| Compound | Symmetry | System | Theory | Remark | Total magnetic moment per atom [μ_B/atom] |
|---|---|---|---|---|---|
| orthorhombic RhCoAs | Pnma, orthorhombic | - | r²SCAN | - | 0.27 |
| monoclinic Co₂Ni₃Cu₂ | Cm, monoclinic | - | r²SCAN | - | 0.79 |
| MnHfPTe₂ | - | 2D slab | RPBE | - | 0.65 |
| monoclinic Fe₃Co₃Pd₂Ni₄ | Cm, monoclinic | +1.2% uniaxial strain along [100] | GGA-PBEsol | - | 1.35 |
| rhombohedral Fe₃TeO₆ | R-3, rhombohedral | - | PBE+U | - | 0.00 |
| hexagonal WFe₂ | P6₃/mmc, hexagonal | - | rSCAN | - | 1.53 |
| Mn4InAlB4 | Cmmm | +2.25% shear strain between [001] and [100] | r²SCAN | - | 0.61 |
| WCrO6 | P4/mmm | - | r²SCAN | - | 0.02 |
| rhombohedral InSbNi₂O₆ | R3, rhombohedral | +1% biaxial strain in the (0001) plane | PW91+U | - | 0.00 |
| 1T-VTe₂ | - | - | DFT-LDA | - | 0.00 |
| trigonal FeNi₂O₃ | P-3m1, trigonal | +1.6% biaxial strain in the (10-10) plane | r2SCAN+rVV10 | not the ground state | 1.33 |
| alpha-FeSO₄ | Cmcm, orthorhombic | -2.4% uniaxial strain along [100] | PBE+U | - | 0.67 |
| Os2FeSn | Fm-3m | - | DFT-LDA | - | 0.81 |
| MnMoN2 | P-6m2 | at 6 GPa | HSEsol | - | 0.00 |
| VMoS2Se2 | P-6m2 | at 3 GPa | DFT-LDA | - | 0.00 |
| tetragonal La₂CoO₄ | I4/mmm, tetragonal | +1.2% biaxial strain in the (001) plane | GGA-PBEsol | - | 0.24 |